Simulation summary

## MgCdC2N4 (R-3m), 1 + 1 superlattice
r²SCAN results
ρ: 3.725 g/cc
average nearest-neighbor distance ⟨d_NN⟩: 1.494 angstrom
lattice parameter a: 3.403 angstrom
unit cell dimension c: 28.91 angstrom
mean interatomic distance between magnesium and its 6 nearest neighbouring atoms: 2.246 angstrom
mean interatomic distance between cadmium and its 6 nearest neighbouring atoms: 2.341 angstrom

## PtNiCu₂ intermetallic (I4/mmm, #139)
r²SCAN results
ρ: 12.91 g/cc
average nearest-neighbor distance ⟨d_NN⟩: 2.577 angstrom
lattice parameter a: 3.645 angstrom
unit cell dimension c: 7.372 angstrom
shortest distance between platinum and a neighbouring atom: 2.577 angstrom

## K3TaTe4 (I-43m)
r²SCAN results
ρ: 4.250 g/cc
average nearest-neighbor distance ⟨d_NN⟩: 2.957 angstrom
lattice parameter a: 8.581 angstrom
⟨d⟩ from the Ta site to its 4 NNs: 2.627 angstrom

## cesium iron fluoride (Cs₂FeF₅) (P4/mmm, #123)
HSE06 results
ρ: 3.841 g/cc
average nearest-neighbor distance ⟨d_NN⟩: 2.233 angstrom
lattice parameter a: 6.676 angstrom
unit cell dimension c: 4.041 angstrom
⟨d⟩ from the Fe site to its 4 NNs: 1.914 angstrom

## Cd1 P1 Sb1 (I2₁2₁2₁, #24)
r²SCAN results
ρ: 5.509 g/cc
average nearest-neighbor distance ⟨d_NN⟩: 2.566 angstrom
lattice parameter a: 4.811 angstrom
b-axis lattice constant: 7.552 angstrom
unit cell dimension c: 8.797 angstrom
⟨d⟩ from the Sb site to its 2 NNs: 2.535 angstrom

## cadmium zinc selenide (Cd₅ZnSe₆) (P3m1, #156)
r²SCAN results
ρ: 5.482 g/cc
average nearest-neighbor distance ⟨d_NN⟩: 2.603 angstrom
lattice parameter a: 4.276 angstrom
unit cell dimension c: 21.07 angstrom
⟨d⟩ from the Se site to its 4 NNs: 2.625 angstrom

## LaZrBi intermetallic (P4/nmm, #129)
PBEsol results
ρ: 8.566 g/cc
average nearest-neighbor distance ⟨d_NN⟩: 3.149 angstrom
lattice parameter a: 4.441 angstrom
unit cell dimension c: 8.632 angstrom
⟨d⟩ from the La site to its 5 NNs: 3.299 angstrom

## Ti3VC3N (Amm2)
r²SCAN results
ρ: 5.265 g/cc
average nearest-neighbor distance ⟨d_NN⟩: 2.100 angstrom
lattice parameter a: 3.002 angstrom
b-axis lattice constant: 6.015 angstrom
unit cell dimension c: 8.544 angstrom
⟨d⟩ from the V site to its 6 NNs: 2.106 angstrom

## tin carbide (Sn₂C) (I4̄m2, #119)
r²SCAN results
ρ: 6.302 g/cc
average nearest-neighbor distance ⟨d_NN⟩: 2.362 angstrom
lattice parameter a: 3.487 angstrom
unit cell dimension c: 21.62 angstrom
average distance from the Sn site to the atoms in its nearest-neighbour shell: 2.550 angstrom

## Zr₂Pd₄HgAu intermetallic (Cmmm, #65)
r²SCAN results
ρ: 12.24 g/cc
average nearest-neighbor distance ⟨d_NN⟩: 2.878 angstrom
lattice parameter a: 5.814 angstrom
b-axis lattice constant: 8.071 angstrom
unit cell dimension c: 5.816 angstrom
mean interatomic distance between gold and its 12 nearest neighbouring atoms: 2.886 angstrom

## Na2Li (Cmcm)
PBEsol results
ρ: 0.949 g/cc
average nearest-neighbor distance ⟨d_NN⟩: 3.358 angstrom
lattice parameter a: 10.67 angstrom
b-axis lattice constant: 6.045 angstrom
unit cell dimension c: 5.746 angstrom
mean interatomic distance between sodium and its 12 nearest neighbouring atoms: 3.535 angstrom

## Ba2 O6 Se1 Zn1 (Fm3̄m, #225), +1.2% equibiaxial strain in (001)
r²SCAN results
ρ: 6.698 g/cc
average nearest-neighbor distance ⟨d_NN⟩: 2.056 angstrom
minimum first-shell distance around Ba: 2.819 angstrom
longest Ba bond length in the first coordination shell: 2.855 angstrom
strain along the (001) plane normal: -1.694 %